Calculated properties

a-InGaZnO (In:Ga:Zn = 1:3:6), In atom (bonded to 4 O; 3.65 Å from the defect) at an O vacancy with one H 4.0 Å away (charge -1; as H on metal; the missing O was bonded to 2 Ga and 2 Zn; the metals nearest to the vacant site are Ga at 1.3 Å, Zn at 1.8 Å, Zn at 2.0 Å, Zn at 3.1 Å and Ga at 3.6 Å) | r2SCAN meta-GGA (remark: such values missed their lab check, which had only other elements; a learned potential made the glass; metals trap two of the electrons, and in HSE06 such forms are almost never as stable as charge +1; includes a lasting rearrangement of the glass) | QCC C_Q for In-115 -225 MHz | electric field gradient asymmetry parameter 0.81
F_i close to the Si(001)–Si4O5N2 boundary, d = 0.6 Å from interface 2 into a-Si4O5N2, bonding: 1 Si (q = +1), 1 Si (q = -1) | r2SCAN meta-GGA (remark: one site in one model; includes a wider rearrangement of the stack; its rebonding leaves an atom further out short of a bond; the defect moves or rebonds away from this site; the same calculation in HSE06 missed its lab check) | effective correlation energy U_eff at charge state 0 0.52 eV
zircon (ZrSiO4), Zr vacancy, total spin moment of 0 μB in the 0 charge state and 1 μB in the -1 charge state, with a metastable structure in the -1 charge state | HISS (remark: a lower electronic state was found; one charge is never the lowest (negative U); one vibration describes it poorly; such values missed their lab check) | Huang–Rhys S of the final charge state 0 after a vertical transition at the geometry of charge state -1 39 | effective phonon energy ħΩ in charge state 0, along the 0/-1 configuration coordinate 69 meV | Huang–Rhys S of the final charge state -1 after a vertical transition at the geometry of charge state 0 100 | effective phonon energy ħΩ in charge state -1, along the 0/-1 configuration coordinate 39 meV
reaction Ru(dmbd)(CO)3* → Ru(CO)3* + dmbd* on Al-terminated RuAl(100) precovered with 22.3 Ru per nm², 1.61 nm² cell, dmbd: 2,3-dimethylbutadiene | harmonic transition-state theory on r2SCAN+rVV10//rev-vdW-DF2 (remark: the same calculation in rev-vdW-DF2 missed its lab check on clean surfaces' barriers; the surface itself rearranges; may include the slab's own magnetism; the layer rearranges into a higher form than its reference, and a lower one may exist; the search may have missed a lower arrangement of the layer; no saddle was found on the path; may be too fast, as any rise to the separated fragments isn't counted) | common logarithm of the reaction probability per molecule striking the surface from the gas at 300 °C 0.0
isolated slab with 3 metal-atom layers built from bulk ferroelectric Pca21 ZrO2 in the (001) orientation, polar axis [001], no adsorbates | PBEsol on r2SCAN+rVV10 geometries (remark: not checked against measurements) | parent-crystal ΔE vs. bulk monoclinic (P21/c) 52.3 meV per cation
rutile magnesium fluoride (P4_2/mnm), interstitial Fe atom, using elemental reference phases for the atomic chemical potentials | HSE06 hybrid DFT (remark: a lower state may be missing; the guest may have taken a host atom's site; a hybrid suits this metal reservoir poorly; not checked against measurements) | defect formation energy of the -1 charge state for E_F at the valence band edge 15.13 eV
amorphous oxide of Ga and Zn in the atomic ratio 5:1, H atom (neighbours Ga at 1.62 Å (which has 4 O); nearest O at 2.49 and 2.56 Å) at an O vacancy holding two H (charge 0; as two H on metals; the missing O was bonded to 3 Ga; nearest metals Ga at 1.7 Å, Ga at 1.9 Å, Ga at 2.0 Å, Ga at 3.2 Å and Zn at 3.2 Å) | LAK on r2SCAN geometries (remark: such values missed their lab check, which had only other elements; a learned potential made the glass; includes a lasting rearrangement of the glass) | C_Q(²H) 0.061 MHz | electric field gradient asymmetry parameter 0.25
the aqueous cleavage of the Ge-Si bond of Ge(SiH3)(OH)F-SiH3 (a cluster model of SiGe) by HF, 3 further explicit waters, etchant at 1 mol/L, associative path | r2SCAN-D4/SMD//B3LYP-D4 (remark: this method missed its lab check; ωB97M-V's barriers for Ge and SiGe are far above those from measured etch rates) | free energy of activation ΔG_act (25 °C, max. rise from reactants or any prior minimum) 151.7 kJ/mol | base-10 logarithm of the per-bond Eyring rate in s⁻¹ at 25 °C and an etchant concentration of 1 mol L⁻¹ -13.8
cubic boron nitride (F-43m), interstitial Ag atom | DD-RSH-CAM (remark: a lower state may be missing; the guest may have taken a host atom's site; this method missed its lab check) | lower limit of the stable charge states -3 e
gaseous Mo(NCMe)2, name: bis(acetonitrile)molybdenum | PBE0-D3(BJ)//ωB97X-D3(BJ) (remark: not checked against measurements; the ion may have a lower form) | EA_adiab 1.18 eV
wurtzite aluminum nitride (P6_3mc), substitutional Ir impurity at the Al site, q = -1, spin state 2S = 3 | HSE06 hybrid DFT | minimum principal value of the onsite force-constant tensor Φ_ii of the iridium atom 9.6 eV/Å² | Ir self-force constant in the principal direction of intermediate stiffness 9.6 eV/Å² | on-site spring constant k_max of iridium in the direction of greatest stiffness 11.8 eV/Å²
gaseous BCl2(hmds), name: (bis(trimethylsilyl)amino)dichloroborane | G0W0@ωB97X-D3(BJ)//ωB97X-D3(BJ) | binding energy of occupied level 7, counted from the highest, with levels of like energy grouped 12.0 eV | binding energy of occupied level 8, counted from the highest, with levels of like energy grouped 13.0 eV | binding energy of occupied level 9, counted from the highest, with levels of like energy grouped 13.6 eV | binding energy of occupied level 10, counted from the highest, with levels of like energy grouped 13.9 eV | binding energy of occupied level 11, counted from the highest, with levels of like energy grouped 14.4 eV | binding energy of occupied level 12, counted from the highest, with levels of like energy grouped 14.7 eV
Si(100)-(2×1), with one I on each dimer atom, etch step (*Si)2(*SiI)SiI + H(g) → Si-H-Si, with the radical bridging the two atoms whose bond has parted (H• breaking the Si-Si back bond), 1.18 nm² cell | r2SCAN+rVV10 (remark: includes the strain of a crowded layer; its k-points omit Γ, so the gap may be too wide) | E_HOMO − E_vac of the slab before reaction -5.53 eV | lowest unoccupied orbital energy of the initial slab on the absolute vacuum scale -4.13 eV | position of the slab's highest occupied electronic level after the step and loss of any gaseous product (vacuum level set to zero) -4.63 eV | bottom of the slab's unoccupied states relative to vacuum at the end of the step, with any evolved gas removed -4.23 eV
perovskite SrTiO3 with 1 Bi for Sr and 1 Na for Sr in 8 formula units, lowest arrangement found, stress-free, space group P1, pseudocubic axes a ≤ b ≤ c | DFT (PBEsol) (remark: not checked against measurements; functionals give different space groups) | cell parameter a 3.874 Å | unit-cell edge length b 3.883 Å | c lattice parameter 3.921 Å | V_cell/Z 58.98 Å³ | average cation–anion–cation bond angle between linked octahedra 166.5 degrees | maximum angular distortion of the unit cell from 90° 0.1 degrees
hexagonal lanthanum(III) oxide, O–Si complex (O_i–Si_La), charge +2, spin 1/2, about Cs symmetry, nucleus: Si with 4 O at 1.65 to 1.68 Å, part of the defect, 2.96 Å from the atom with the most spin | r2SCAN on HSE06 geometries | atomic spin population (Voronoi partitioning) -0.002 electrons
SiO2/Al0.25Ga0.75N (polar faces), Ga atom (bonded to 3 N at 1.90 to 1.96 Å and 1 F at 1.99 Å; bonded to the added F; 0.9 Å into the Al0.25Ga0.75N from the interface at the metal face (0001) of Al0.25Ga0.75N) at a Ga dangling bond (backed by three N) with added F (charge 0; 0.2 Å into the Al0.25Ga0.75N from the interface at the metal face (0001) of Al0.25Ga0.75N) in a stack | r2SCAN ΔSCF on HSE06 geometries (remark: atoms' shifts narrowly missed their lab check; one small model of the interface) | Ga 2p core-level shift (CLS) referenced to the same atom in the defect-free cell 1.04 eV
MgZn7Se8 (F-43m), Bi on Mg's site, an ordered alloy | DD-RSH-CAM | E_ZPL (hole capture, initial charge 0) 2.50 eV | lattice reorganization energy λ (h⁺ capture, initial q = 0) 0.61 eV | average phonon energy ⟨ħω⟩ for hole trapping at a defect of charge 0 15 meV | lower-bound estimate of the Huang–Rhys parameter S for hole trapping in charge state 0 40.8 | classical NMP hole-capture barrier (initial charge state 0) 1.45 eV | free-to-bound emission peak (radiative hole capture, initial q = 0) 1.88 eV
the product complex of the gas-phase ligand exchange SnCl2 + GeH4 → SnHCl + GeH3Cl, singlet | PW6B95-D3(BJ)//ωB97X-D3(BJ) (remark: not checked against measurements) | relative enthalpy at 298 K (vs. separated reactants) 44.8 kJ/mol
gaseous Si2H4, name: disilene | G0W0@ωB97X-D3(BJ)//ωB97X-D3(BJ) | binding energy of occupied level 1, counted from the highest, with levels of like energy grouped 8.0 eV | binding energy of occupied level 2, counted from the highest, with levels of like energy grouped 11.9 eV | binding energy of occupied level 3, counted from the highest, with levels of like energy grouped 12.7 eV | binding energy of occupied level 4, counted from the highest, with levels of like energy grouped 13.4 eV | binding energy of occupied level 5, counted from the highest, with levels of like energy grouped 16.4 eV | binding energy of occupied level 6, counted from the highest, with levels of like energy grouped 18.4 eV
O vacancy near the interface of amorphous SiO2 on monolayer MoS2, 3.2 Å into the amorphous SiO2 from interface 1, total charge +1, reaction: Si-H-Si → Si-Si + H on a nearby anion | HISS + transition-state theory with a kT/h prefactor (remark: one path at one site in one model; the products have a lower arrangement; not checked against measurements) | log10 of the ZPE-corrected reverse rate constant in s⁻¹ at 125 °C -10.6 | log10 of the ZPE-corrected reverse rate constant in s⁻¹ at 400 °C -0.7
AlAs (110) surface, otherwise clean, reaction Al(CH3)2* → AlCH3* + CH3(g) (desorption of a radical) at a surface As atom, 1.36 nm² slab cell | rev-vdW-DF2//r2SCAN+rVV10 (remark: not checked against measurements) | desorption energy, ΔE_des 3.12 eV
the reaction Co(tmeda)Cl2* → Co(CH3N(CH3)CH2CHN(CH3)CH3)Cl2* + H* on Co(0001), tmeda: tetramethylethylenediamine | optB88-vdW//rev-vdW-DF2 (remark: the same calculation in rev-vdW-DF2 missed its lab check; a bond is so stretched that an adsorbate may be little more than its pieces; the barrier may be far too high, as the path may not begin at the reactant's lowest pose; it probably has a faster way to split; further bonds break past the saddle) | reaction barrier measured from the adsorbed reactant 2.76 eV
m-hafnium dioxide, Lu–Lu complex (Lu_Hf–Lu_Hf), charge -1, spin 1/2, about C1 symmetry, nucleus: O with 1 Hf at 2.10 Å and 2 Lu at 2.23 to 2.30 Å, with the most spin | HSE06 hybrid DFT (remark: this charge is never the stable one) | ¹⁷O A_iso -42.6 MHz | anisotropic ¹⁷O hyperfine coupling constant b (A∥ = a + 2b) -122 MHz | e²qQ/h for ¹⁷O -15.1 MHz | asymmetry parameter η 0.18 | atomic spin population (Voronoi partitioning) 0.832 electrons | s-projected spin magnetization within the atom's PAW sphere 0.011 electrons
SiH2Cl2* dissociation to SiHCl2* and H* on CH3CH(CH3)O-precovered (4.4 nm⁻²), Si-terminated C54-TiSi2(111), simulation cell of 1.36 nm² in the surface plane | harmonic transition-state theory on RPBE//rev-vdW-DF2 (remark: the surface itself rearranges; the layer rearranges into a higher form than its reference, and a lower one may exist; an adsorbed state may be short-lived; the layer has a lower arrangement that the search missed; counts from the reactant's rearranged layer; the top may be too high, as its layer is in a higher form than the reactant's; the search may have missed a lower arrangement of the layer; getting through the layer probably has a higher barrier) | common logarithm of the rate constant of the back reaction in s⁻¹ per site, at 300 °C and unit coverages 7.9
SiMe3Cl adsorbed on α-cristobalite SiO2(101) with 4.9 Si-H per nm², coverage 0.61 × 10¹⁴ cm⁻², molecular state | r2SCAN+rVV10 (remark: not checked against measurements) | E_ad (negative values indicate attraction to the surface) -0.34 eV
bare Ta(110), N atom (in H3N2; bonded to 2 H and N, and to Ta of the surface) of the adsorbed product of the step N2H4 → NHNH2* + H* (N2H4 dissociates at a bond to H), coverage 0.81 per nm² | r2SCAN on r2SCAN+rVV10 geometries (remark: the product may have lower forms) | Bader effective charge of nitrogen in the ground state -0.92 e | q_Bader(N) with the core hole (hole charge included) -1.06 e | adsorbate Bader electron gain in the core-hole state (overstates charge transfer) 0.61
B4 zinc(II) oxide, vacancy–S complex (V_Zn–S_O), charge -1, spin 1/2, about Cs symmetry, nucleus: Zn with 4 O at 1.90 to 2.03 Å, 4.14 Å from the atom with the most spin, mean of 2 alike | PBEsol on HSE06 geometries (remark: this charge is never the stable one) | ⁶⁷Zn quadrupolar coupling constant C_Q -13.9 MHz | atomic spin population (Voronoi partitioning) 0.005 electrons
the reaction SiH4* → SiH3* + H* on Ir(211) precovered with 3.7 Si per nm², 1.09 nm² cell | RPBE//rev-vdW-DF2 (remark: no saddle was found on the path; a reactant or product has no intact minimum; further bonds break past the saddle) | apparent barrier along the proposed path, referenced to the gas-phase reactant 0.09 eV
a-HfO2 between two W(110) contacts (6.2 extra O/nm²), H on O's site (1.3 Å outside the electrode's outer plane; nearest its centre are H at 0.0 Å, W at 1.9 Å and W at 2.0 Å) in a stack | PBEsol on r2SCAN geometries (remark: atoms' shifts narrowly missed their lab check; one small model of the interface; the stack has a lower, rebuilt form) | initial-state O 1s core-level shift (CLS) in binding energy due to the defect for a single atom at 2.7 Å from its centre (higher in value of 2 inequivalent sites there) 0.15 eV | change in initial-state W 4f binding energy caused by the defect at one atom 2.8 Å from its centre -0.02 eV | change in initial-state O 1s binding energy caused by the defect at one atom 2.8 Å from its centre 0.04 eV | change in initial-state Hf 4f binding energy caused by the defect at one atom 3.0 Å from its centre -0.09 eV | change in initial-state O 1s binding energy caused by the defect at one atom 3.0 Å from its centre -0.01 eV | change in initial-state W 4f binding energy caused by the defect at one atom 3.2 Å from its centre 0.00 eV
amorphous oxide of In and Ga in the atomic ratio 1:2, O atom (bonded to 3 In and 1 Ga; 3.74 Å from the defect) at interstitial H (charge -1; as H on metal; nearest metals Ga at 1.5 Å, Ga at 1.9 Å, Ga at 2.8 Å, In at 3.0 Å and Ga at 3.1 Å) | HSE06 on r2SCAN geometries (remark: such values missed their lab check; a learned potential made the glass; usually not the lowest form at this charge) | ¹⁷O quadrupolar coupling constant C_Q 1.42 MHz
product complex of the gas-phase abstraction Ir(Me-amd)(CO)2 + OH → Ir(CH3NC(CH3)NCH2)(CO)2 + H2O, doublet; Me-amd: N,N'-dimethylacetamidinate | ωB97X-D3(BJ) | carbon–hydrogen distance for the bond that the reaction cleaves 3.77 Å | Mayer bond order for the carbon–hydrogen bond that undergoes cleavage in the reaction 0.00 | O–H distance (bond formed in the reaction) 0.97 Å | bond order (Mayer) of the O–H bond formed on going from reactants to products 0.97
clean zb ZnS(110) slab, etch step SF4(g) → F (on 1 Zn) + SF3 (on 1 S and 1 Zn) (SF4 breaking its S-F bond), lateral cell area of 1.22 nm² | HSE06-D3(BJ)//r2SCAN+rVV10 (remark: not checked against measurements) | intrinsic barrier from the adsorbed state 1.48 eV | transition-state energy vs. reactants at infinite separation 0.87 eV | activation energy of the reverse reaction 0.85 eV | maximum energy climb along the reaction path, from any state to a later one 1.48 eV